We ran revPBE on a WP(11-20) slab (P-6m2, #187) (4.8 Å thick film) and found that its density of states within about 0.2 eV of the Fermi level is 0.265 states/eV per atom.
We ran DFT-LDA on face-centered cubic Ru and found that its density of states within about 0.2 eV of the Fermi level is 1.056 states/eV per atom and its mean Fermi velocity is 6.943 10⁵ m/s.
When a NbC(110) slab (F-43m, #216) (13.7 Å thick film) is calculated with revPBE, the density of states within about 0.2 eV of the Fermi level is 0.464 states/eV per atom.
We ran DFT (PBEsol) on a (10-10)-oriented film of PtTe (~7 Å thick, outermost Te replaced by Se) and found that its density of states within about 0.2 eV of the Fermi level is 0.642 states/eV per atom.
We ran DFT (PBEsol) on Co3Fe (Pm-3m, #221) (remark: doubtful) and found that its density of states within about 0.2 eV of the Fermi level is 1.010 states/eV per atom.
We ran DFT (PBE) on a two-dimensional (2D) nanosheet of TiSn2Se6 (C2/m, #12) (2-layer stack) and found that its density of states within about 0.2 eV of the Fermi level is 0.254 states/eV per atom.
When a TaMoN2(10-10) slab (P-3m1, #164) (7.4 Å thick film) is calculated with r2SCAN meta-GGA, the density of states within about 0.2 eV of the Fermi level is 0.404 states/eV per atom.
We ran DFT (PBEsol) on a ThCr2Si2-type SrCo2P2(101) slab (10.6 Å thick film) and found that its density of states within about 0.2 eV of the Fermi level is 0.643 states/eV per atom and its largest spin moment on one atom is 0.000 μB.
When a two-dimensional (2D) nanosheet of vulcanite (CuTe) (2-layer stack) is calculated with PBE+D3(BJ), the density of states within about 0.2 eV of the Fermi level is 0.317 states/eV per atom.
We ran DFT (PBE) on the (010) surface of MnP-type PdSi (Pnma) (5.2 Å film) and found that its density of states within about 0.2 eV of the Fermi level is 0.389 states/eV per atom.
When a two-dimensional (2D) nanosheet of HfTaSe4 (P2/m, #10) (2-layer stack) is calculated with optB88-vdW, the density of states within about 0.2 eV of the Fermi level is 0.386 states/eV per atom.
When a sheet of VSe2 (P-3m1) (3 layers) is calculated with r2SCAN+rVV10, the density of states within about 0.2 eV of the Fermi level is 0.775 states/eV per atom.
When the (110) surface of RuRhAl2 (P4/mmm) (10.5 Å film) is calculated with r2SCAN meta-GGA, the density of states within about 0.2 eV of the Fermi level is 0.514 states/eV per atom.
We ran DFT-LDA on the (111) surface of YSn3 (Pm-3m) (8.0 Å film) (remark: doubtful) and found that its density of states within about 0.2 eV of the Fermi level is 0.362 states/eV per atom.
When a Co(111) slab (Fm-3m, #225) (8.0 Å thick film) is calculated with DFT (PBE), the density of states within about 0.2 eV of the Fermi level is 0.748 states/eV per atom, the spin polarisation near the Fermi level is -60.58 % and the largest spin moment on one atom is 1.758 μB.
When a fluorite-type Al2Cu(110) slab (12.3 Å thick film) is calculated with r2SCAN meta-GGA, the density of states within about 0.2 eV of the Fermi level is 0.385 states/eV per atom.
We ran r2SCAN+D3(BJ)-ATM on a sheet of Ti2Cl3Br3 (R3) (2 layers) (remark: doubtful: the run may have ended in a false, metastable or unconverged electronic or spin state) and found that its density of states within about 0.2 eV of the Fermi level is 0.750 states/eV per atom and its spin polarisation near the Fermi level is 100 %.
When an ordered Zr0.5Ti0.5GeSi(100) slab (C2, #5) (4.4 Å thick film) is calculated with r2SCAN meta-GGA, the density of states within about 0.2 eV of the Fermi level is 0.527 states/eV per atom.
We ran r2SCAN meta-GGA on a (010)-oriented film of ordered Ni2Ge0.5Si0.5 (about 10 Å thick, orientation given in the ordered crystal's axes, with titanium in place of the outermost germanium) and found that its density of states within about 0.2 eV of the Fermi level is 0.624 states/eV per atom.
We ran DFT-LDA on a TaMo(010) slab (Cmmm, #65) (9.3 Å thick film) and found that its density of states within about 0.2 eV of the Fermi level is 0.816 states/eV per atom.
We ran DFT (PBE) on SrZrAg2Ga2 (Imm2, #44) and found that its density of states within about 0.2 eV of the Fermi level is 0.691 states/eV per atom, its shear modulus (Hill average) is 31.41 GPa and its Young's modulus (Hill average) is 81.08 GPa.
We ran DFT (PBEsol) on a (111)-oriented film of Rb2SbCl6 (~12 Å thick, outermost Rb replaced by Na) and found that its density of states within about 0.2 eV of the Fermi level is 0.370 states/eV per atom.
We ran DFT-LDA on a (111)-oriented film of IrSi2 (~10 Å thick, outermost Si replaced by Ge) and found that its density of states within about 0.2 eV of the Fermi level is 0.537 states/eV per atom.
When ordered Zr0.5Ti0.5N (R-3m, #166) is calculated with DFT (PBEsol), the density of states within about 0.2 eV of the Fermi level is 0.387 states/eV per atom and the mean Fermi velocity is 6.885 10⁵ m/s.